Simulation summary

compound	case	functional	remark	a_iso(¹¹⁹Sn) [MHz]	anisotropic part (A∥ − a)/2 of the ¹¹⁹Sn hyperfine interaction [MHz]
rutile tin(IV) oxide	Sn vacancy defect next to F on the O site, charge -2, spin 1/2, about C1 symmetry, nucleus: Sn with 6 O at 2.02 to 2.08 Å, 2.07 Å from the atom with the most spin	r2SCAN on HSE06 geometries	the isotropic part lacks core polarization	252	5.52